{"compound": "In-Ga-Zn oxide (amorphous, 4:2:3 metal atomic ratio)", "system": "Ga atom (with a share of the trapped electrons; neighbours O at 1.90, 1.94 and 1.99 Å; nearest metal Zn at 2.68 Å; 1.66 Å from the defect) at an O vacancy holding one H (charge -1; as H on metal; the missing O was bonded to 1 In, 1 Ga and 2 Zn; nearest metals Zn at 1.6 Å, Ga at 1.7 Å, Zn at 2.0 Å, In at 2.6 Å and Zn at 3.2 Å)", "method": "LAK on r2SCAN geometries", "remark": "such values missed their lab check; a learned potential made the glass; it may ionize in a larger cell; metals trap two of the electrons, and in HSE06 such forms are almost never as stable as charge +1", "C_Q (e²qQ/h) of ⁷¹Ga [MHz]": -17.1, "electric field gradient asymmetry parameter": 0.68}
{"compound": "Cl:Si0.5Ge0.5(100)-2×1 with one terminal Cl on each of the two atoms of every dimer", "system": "one impact of a neutral 50 eV Ar atom, incident 55° off normal, on a line 1.64 Å from Cl 2.0 Å above the top and 1.44 Å from Cl 1.9 Å above the top, slab at 0 K, depth measured down from the highest host atom, negative above it", "method": "r2SCAN molecular dynamics", "remark": "one trajectory, not a mean", "increase in potential energy at t = 26.8 fs [eV]": 3.19, "increase in potential energy at t = 31.2 fs [eV]": 4.81, "increase in potential energy at t = 38.9 fs [eV]": 12.23, "increase in potential energy at t = 46.4 fs [eV]": 4.40, "increase in potential energy at t = 63.3 fs [eV]": 6.40, "increase in potential energy at t = 81.2 fs [eV]": 11.40}
{"compound": "α-aluminum oxide", "system": "molybdenum on the aluminum site (Mo_{Al}), overall spin moment 1 μB when the defect charge is -2, 0 μB when it is -3", "method": "DD-r2SCAN", "remark": "such barriers missed their lab check, and real ones can be far lower", "classical electron trapping barrier from configuration-coordinate potential energy curves, defect charge -2 before capture [eV]": 0.01, "Marcus-theory energy barrier to electron capture, initial charge -2 [eV]": 0.01}
{"compound": "InN (P63mc) with Sn on 1.39% of the In sites (4.5×10²⁰ cm⁻³)", "system": "periodic array of neutral dopants, at the undoped r2SCAN lattice, no spin-orbit coupling", "method": "TASK on r2SCAN geometries", "remark": "not checked against measurements", "EF − E_CBM of the pure host at equal electron concentration with a homogeneous compensating background charge [eV]": 1.181}
{"compound": "beta-silicon carbide", "system": "hydrogen at an interstitial site complexed with hydrogen at an interstitial site (H_{i}–H_{i}), 3C polytype, charge 0, Cs symmetry, local vibrational mode: the 2nd highest of 5, mainly a stretch of Si-H", "method": "r2SCAN meta-GGA", "isotope shift of the harmonic frequency on replacing both H atoms of the defect with D [cm-1]": -641.5, "harmonic H/D frequency ratio with both H atoms of the defect replaced by D": 1.396, "harmonic frequency shift on substituting ³⁰Si for ²⁸Si at a neighboring site 1.47 Å from the defect H atom [cm-1]": -1.5}
{"compound": "the reaction H2O2* → OOH* + H* on Rh(111) precovered with 3.0 PF3 per nm²", "system": "1.01 nm² cell", "method": "r2SCAN+rVV10//rev-vdW-DF2", "remark": "the same calculation in rev-vdW-DF2 missed its lab check on clean surfaces' barriers; only an estimate, as no saddle converged; the slab's lower magnetic state isn't used; further bonds break past the saddle", "Ea from the adsorbed reactant [eV]": 0.44}
{"compound": "zinc-blende gallium(III) arsenide", "space_group": "F-43m", "system": "copper on the gallium site complexed with oxygen on the arsenic site (Cu_{Ga}–O_{As}), charge -1, atom: As with 1 Cu at 2.30 Å and 3 Ga at 2.41 to 2.43 Å, 2.3 Å from the defect", "method": "r2SCAN meta-GGA", "As Bader charge q (ground state) [e]": -0.61, "change in As Bader charge relative to the perfect crystal [e]": 0.06}
{"compound": "MgZn3Se4", "space_group": "P-43m", "system": "copper on the magnesium site (Cu_{Mg}), chemically ordered alloy", "method": "r2SCAN with HSE06 band edges", "remark": "less sure for a partly filled d or f shell; the host's gap may be too narrow; this method missed its lab check", "ε(+/0) − Ev [eV]": 0.38, "Ec − ε(+/0) [eV]": 2.26, "ε(0/-) − Ev [eV]": 1.00, "Ec − ε(0/-) [eV]": 1.64}